Compound; System; Method; Remark; Result
3C-SiC (F-43m) containing 3.0×10²¹ cm⁻³ of substitutional N_Si (6.25% of the Si sublattice); periodic doping, neutral charge state, lattice vectors held at pristine r2SCAN values, 3m symmetry at the dopant, SOC off; LAK on r2SCAN geometries; "not checked against measurements; the valence band edge is ill-defined"; "ΔE_VBM (doped − undoped, lowest sublevel, minority spin) -0.948 eV; spectral weight of the lowest sublevel of the split VB edge for minority spin 8 %; doping-induced shift of the second-lowest level of the split valence band edge (minority spin) -0.016 eV; spectral weight of the second-lowest minority-spin level derived from the valence-band edge 62 %; shift on doping of the third-lowest level into which the valence band edge splits (minority spin) 0.811 eV; spectral weight of the third-lowest level into which the valence band edge splits (minority spin) 22 %"
α-titanium; Zn_Ti; RPBE; the same calculation in PBEsol missed its lab check; "P_min, lowest principal value of the elastic dipole tensor P_ij (P > 0 for expansion) -2.7 eV; median of the three elastic dipole tensor eigenvalues (positive when the crystal tends to expand) -2.7 eV; elastic dipole tensor, max. principal value (> 0 for expansion) -1.5 eV"
Ge:Te (Fd-3m, 3.12 at.% substitutional, N_Te = 1.4×10²¹ cm⁻³); neutral dopants in a periodic supercell, undoped r2SCAN lattice parameters, without SOC, CBM taken at L; LAK on r2SCAN geometries; the same calculation in HSE06 missed its lab check; calculated Δ(E_C − E_V) on doping for the host-like band edges -0.021 eV
β-silicon nitride; P_N, charge +1, spin 1/2, on the N site with 3 Si at a mean 1.73 Å, about C3h symmetry, nucleus: Si with 3 N at 1.70 to 1.71 Å and 1 P at 2.12 Å, 2.12 Å from the atom with the most spin, mean of 3 alike; r2SCAN on HSE06 geometries; this charge is never the stable one; spin-up minus spin-down electron count in the atom's Voronoi cell 0.008 electrons
an adlayer of CN on Si-terminated tetragonal MoSi2(112); 1.24 nm² cell; optB88-vdW//rev-vdW-DF2; not checked against measurements; "integral formation energy per adsorbate at 0.8 nm⁻² coverage, vs. CH₄(g), NH₃(g) and H₂(g) 2.16 eV; integral formation energy per adsorbate at 3.2 nm⁻² coverage, vs. CH₄(g), NH₃(g) and H₂(g) 2.34 eV; integral formation energy per adsorbate at 4.8 nm⁻² coverage, vs. CH₄(g), NH₃(g) and H₂(g) 2.41 eV"
pristine α-Al₂O₃(0001); ordered monolayer of the amine C6H7N (R-NH2 → RNH2*, R = phenyl), surface density 2.56 molecules per nm², 1 in each cell; optB88-vdW on rev-vdW-DF2 geometries; not checked against measurements; energy of reaction per attached molecule starting from the unfunctionalised substrate and the gas (negative if downhill) -2.02 eV
the gas-phase dissociative electron attachment e⁻ + MoMe(CO) → Mo(CO) + CH3⁻; -; ωB97M-V//ωB97X-D3(BJ); not checked against measurements; thermochemical onset at 0 K 2.66 eV
gas-phase dissociative electron attachment e⁻ + GaH(NMe2)2 → GaH(NMe2)⁻ + NMe2; -; ωB97M-V//ωB97X-D3(BJ); not checked against measurements; thermochemical onset at 0 K 1.82 eV
β-gallium oxide; Ag_Ga, 6-fold O-coordinated Ga site, mean distance 2.00 Å, total magnetic moment 2 μB for q = 0 and 1 μB for q = -1; DD-r2SCAN; "the host also self-traps holes; such barriers missed their lab check, and real ones can be far lower"; "height of the crossing point above the initial-state minimum in the configuration coordinate diagram, hole capture at q = -1 1.15 eV; E_b (Marcus), hole capture, q = -1 0.80 eV"
TiO₂ in the rutile structure with Sr on 2 of the Ti sites and vacancies on 2 of the O sites in 8 formula units; lowest-energy arrangement identified, unstressed, P1, a ≤ b in the ideal rutile setting, single-domain constant-strain response at 0 K; LDA; "the same calculation in r2SCAN+rVV10 missed its lab check; the rutile cell is probably only metastable; the rutile cell is partly reconstructed; functionals give different forms of the rutile cell; undoped rutile TiO2 comes out much too soft"; "c-axis large-signal dielectric constant κ for a ±1 MV/cm field swing 23.1; ΔP_c at 1 MV/cm (E ∥ c, stiffer sense) 1.95 μC cm⁻²; stored energy density at 1 MV/cm along c (stiffer field polarity) 0.97 J/cm³; ΔP_c at 1 MV/cm (E ∥ c, softer sense) 1.97 μC cm⁻²; stored energy density W at E = 1 MV/cm (E ∥ c, softer sense) 0.98 J/cm³"
monoclinic P21/c phase of Hf₀.₇₅Zr₀.₂₅O₂ with 4.69% uncompensated vacancies on the O sublattice; cell and ions relaxed to zero stress, single Hf₂₄Zr₈O₆₁ SQS cell; r2SCAN+rVV10; not checked against measurements; "Hill average of the bulk modulus, K_H 168 GPa; isotropic aggregate shear modulus, (G_V + G_R)/2 97 GPa"
surface reaction TaCl₅(ads) + AlI₃(ads) → AlClI₃(ads) + TaCl₄(ads) on Al-terminated Al₃Ta(110); -; harmonic transition-state theory on RPBE//rev-vdW-DF2; "the path may rise further; a much lower path may exist; only an estimate, as no saddle converged; further bonds break past the saddle"; "log10(k_f/s⁻¹) at 200 °C, per site at unit coverages -2.6; log10(k_f/s⁻¹) at 300 °C, per site at unit coverages 0.1; log10(k_f/s⁻¹) at 400 °C, per site at unit coverages 2.1"